{"formula": "Pd2S", "sg": "I41/amd", "xc": "r2SCAN+rVV10", "magnetization M [μB per atom]": 0.00}
{"formula": "monoclinic Mg3Cu2O5", "sg": "C2", "xc": "r2SCAN+U", "magnetization M [μB per atom]": 0.00}
{"formula": "tetragonal Be2Co", "sg": "I4/mmm", "xc": "r²SCAN", "magnetization M [μB per atom]": 0.00}
{"formula": "triclinic MoAl2Se4", "sg": "P1", "xc": "r2SCAN+rVV10", "magnetization M [μB per atom]": 0.00}
{"formula": "trigonal SnZr2S6", "sg": "P-3m1", "xc": "r2SCAN+rVV10", "magnetization M [μB per atom]": 0.00}
{"formula": "orthorhombic AlSrO2F", "sg": "C222_1", "xc": "r²SCAN", "magnetization M [μB per atom]": 0.00}
{"formula": "tetragonal Ru4Pr8O19", "sg": "P-4", "xc": "r²SCAN", "remark": "4f moments left out", "magnetization M [μB per atom]": 0.00}
{"formula": "La3CuO5", "sg": "P-1", "xc": "r²SCAN", "magnetization M [μB per atom]": 0.00}
{"formula": "D1a Ni4Mo", "xc": "r²SCAN", "magnetization M [μB per atom]": 0.00}
{"formula": "monoclinic Sn2Mn2O5", "sg": "Pc", "xc": "r2SCAN+U+rVV10", "magnetization M [μB per atom]": 0.00}
{"formula": "monoclinic GeTeSe", "sg": "P2_1/m", "xc": "r2SCAN+rVV10", "magnetization M [μB per atom]": 0.00}
{"formula": "rhombohedral W32Ti24C39", "sg": "R3m", "xc": "r²SCAN", "magnetization M [μB per atom]": 0.00}
{"formula": "orthorhombic Al2BaGe", "sg": "Pnma", "xc": "r²SCAN", "magnetization M [μB per atom]": 0.00}
{"formula": "Na2ZnOF2", "sg": "Cmc21", "xc": "r²SCAN", "magnetization M [μB per atom]": 0.00}
{"formula": "trigonal La4AsO2", "sg": "P3m1", "xc": "r2SCAN+rVV10", "remark": "the magnetic order is undecided", "magnetization M [μB per atom]": 0.14}
{"formula": "monoclinic Cu6Mn5Ti13O4", "sg": "Cm", "xc": "r²SCAN", "magnetization M [μB per atom]": 0.07}